DFT results

At the r2SCAN level, an O atom (bonded to 3 Ga at 1.87 to 1.91 Å) (the higher in coupling of 2 such) in amorphous-phase Ga2O3 (defect-free, melt-quenched sample 4) (remark: such values missed their lab check; a learned potential made the glass) shows a NQCC C_Q for ¹⁷O of 5.91 MHz and an electric field gradient asymmetry parameter of 0.28.
According to r²SCAN+rVV10, a Pbcn ZrO2 (100) slab in vacuum (6 cation layers) (Miller indices referred to a 5.0 × 5.6 × 5.2 Å cell, 2 H2O adsorbed per 29 Å² surface cell on each side) (remark: not checked against measurements) has a bulk energy difference ΔE, parent phase minus monoclinic (P21/c) phase of 142.5 meV per cation.
At the PBEsol level, vacancy-compensated Ba-doped Hf0.5Zr0.5O2 (monoclinic, P21/c) with 6.25% Ba on cation sites and 3.12% vacancies on O sites (on a (001) polar-phase template at -2% epitaxial strain, in its own energetically favored orientation, one Hf15Zr15Ba2O62 quasirandom configuration) (remark: not checked against measurements) shows a mean strain-clamped static permittivity, electronic plus ionic of 19.0, a static permittivity normal to the film at fixed strain, with its long axis along the film's normal and its twofold axis in the film's plane of 16.8, a mean optical dielectric constant of 5.14, a lowest eigenvalue of the clamped static dielectric tensor of 16.2, an intermediate principal clamped static permittivity ε^S of 20.3 and a greatest principal value of the static relative permittivity tensor at zero strain change of 20.6.
According to HSE06, wurtzite Al0.75Sc0.25N with Ca on 8.33% of the cation sites and Zr on 8.33% of the cation sites (stress-free, one quasi-random Al28Sc12Zr4Ca4N48 cell) (remark: not checked against measurements) has a unit-cell dimension a of 3.338 Å and a cell length c of 5.024 Å.
At the PBE0-D3(BJ) level, gaseous AlH2(NMe2) shows a d(Al-H), centre to ligand of 1.583 Å, a d(Al-N), centre to ligand of 1.771 Å, an IAO atomic charge at the Al center of 0.81 e and a net Bader charge on the Al center of 2.27 e.
According to LDA, polar orthorhombic (Pca21) Hf0.5Zr0.5O2 with Zn on 6.25% of the cation sites and compensating vacancies on 3.12% of the O sites (stress-free, one quasi-random Hf15Zr15Zn2O62 cell, uniform polarization reversal with the polar and spacer layers swapping roles) (remark: not checked against measurements) has an energy barrier for polarization reversal of 48.6 meV per formula unit, an end-point energy difference of the switching path (final minus initial) at fixed dopant arrangement of 42.4 meV per formula unit and a switched charge density along c divided by two (Ps) of 47.0 μC/cm².
According to r2SCAN, a Zn atom (bonded to 5 O; 2.51 Å from the defect) at an O vacancy holding two H (charge +2; as one H on metal and a hydroxyl; the missing O was bonded to 1 In, 1 Ga and 1 Zn; nearest metals In at 2.0 Å, Ga at 2.0 Å, Zn at 2.5 Å, Zn at 2.9 Å and Ga at 2.9 Å) in a-InGaZnO4 model prepared by cooling at 3 K/ps (remark: such values missed their lab check; a learned potential made the glass) has a ⁶⁷Zn NQCC (C_Q) of 11.6 MHz and an electric field gradient asymmetry parameter of 0.82.
At the PBEsol + Landauer transport level, the fcc Cu(111) / Y-terminated CrB-type YSi(010) junction (listed from the bottom up, matched at 6:2 surface cells, strained by up to 1.1%, close-packed rows parallel) (remark: the same calculation in r2SCAN missed its lab check on sharp joins of pure metals; an idealized interface) shows an AR of 3.33 fΩ m², a mean electron reflectivity seen from the lower Cu of 83.8 %, a mean electron reflection probability for incidence from the upper YSi of 36.9 % and a Landauer G/A of 0.1812 ×10¹⁵ S/m².